Calculated properties

crystal; system; functional; remark; intensity-weighted average harmonic wavenumber [1/cm]
α-cristobalite SiO2(101) slab bearing 4.9 single silanols (≡Si-OH) per square nanometer of surface; band of the O-H stretch of weakly hydrogen-bonded OH bonded to Si (2 modes per cell) at the reacting site before the step O-H* + SiPh(OMe)3 → O-SiPh(OMe)2* + MeOH, 1.6 nm² cell; rev-vdW-DF2; such values missed their lab check in r2SCAN+rVV10; 3539